Calculated properties

kyanite (Al$_2$SiO$_5$), temperature: 300 / Boltzmann equation in PET-MAD, on a structure that the potential relaxed and DFT didn't / average lattice thermal conductivity at 300 K from the Boltzmann transport equation with a machine-learned potential: 21.21 W m-1 K-1 / largest eigenvalue of the κ$_l$ tensor at 300 K (MLIP + BTE): 23.71 W m-1 K-1 / lowest directional lattice thermal conductivity at 300 K from the Boltzmann transport equation with a machine-learning interatomic potential: 19.46 W m-1 K-1 / MLIP-based Boltzmann-transport lattice thermal conductivity anisotropy (highest/lowest direction) at 300 K: 1.22 / direction-averaged LTC in the isotopically pure limit at 300 K (MLP-based phonon BTE): 21.25 W m-1 K-1 / avg. phonon linewidth/frequency (300 K, BTE, ML potential): 0.81 %; vs lab value: thermal conductivity = 14.2 W/(m K) (kyanite, polycrystal, 298 K)
CuAlO2 (space group R-3m), temperature: 300, grain: 20 / Boltzmann equation in PET-MAD, on a structure that the potential relaxed and DFT didn't / average lattice thermal conductivity at 300 K from the Boltzmann transport equation with a machine-learned potential: 59.36 W m-1 K-1 / largest eigenvalue of the κ$_l$ tensor at 300 K (MLIP + BTE): 79.02 W m-1 K-1 / lowest directional lattice thermal conductivity at 300 K from the Boltzmann transport equation with a machine-learning interatomic potential: 49.54 W m-1 K-1 / MLIP-based Boltzmann-transport lattice thermal conductivity anisotropy (highest/lowest direction) at 300 K: 1.60 / direction-averaged LTC in the isotopically pure limit at 300 K (MLP-based phonon BTE): 60.46 W m-1 K-1 / avg. phonon linewidth/frequency (300 K, BTE, ML potential): 1.46 %; vs lab value: thermal conductivity = 3.5 W/(m K) (delafossite, 298 K)
CaHfV$_2$O$_8$ (space group #82), temperature: 300 / Boltzmann equation in PET-MAD, on a structure that the potential relaxed and DFT didn't / average lattice thermal conductivity at 300 K from the Boltzmann transport equation with a machine-learned potential: 4.08 W m-1 K-1 / largest eigenvalue of the κ$_l$ tensor at 300 K (MLIP + BTE): 4.62 W m-1 K-1 / lowest directional lattice thermal conductivity at 300 K from the Boltzmann transport equation with a machine-learning interatomic potential: 2.99 W m-1 K-1 / MLIP-based Boltzmann-transport lattice thermal conductivity anisotropy (highest/lowest direction) at 300 K: 1.54 / direction-averaged LTC in the isotopically pure limit at 300 K (MLP-based phonon BTE): 4.09 W m-1 K-1 / avg. phonon linewidth/frequency (300 K, BTE, ML potential): 2.18 %
FePt2SbO8 (space group Cmmm), temperature: 300 / Boltzmann equation in PET-OMat, on a structure that the potential relaxed and DFT didn't / average lattice thermal conductivity at 300 K from the Boltzmann transport equation with a machine-learned potential: 24.52 W m-1 K-1 / largest eigenvalue of the κ$_l$ tensor at 300 K (MLIP + BTE): 40.80 W m-1 K-1 / lowest directional lattice thermal conductivity at 300 K from the Boltzmann transport equation with a machine-learning interatomic potential: 16.30 W m-1 K-1 / MLIP-based Boltzmann-transport lattice thermal conductivity anisotropy (highest/lowest direction) at 300 K: 2.50 / direction-averaged LTC in the isotopically pure limit at 300 K (MLP-based phonon BTE): 24.72 W m-1 K-1 / avg. phonon linewidth/frequency (300 K, BTE, ML potential): 1.01 %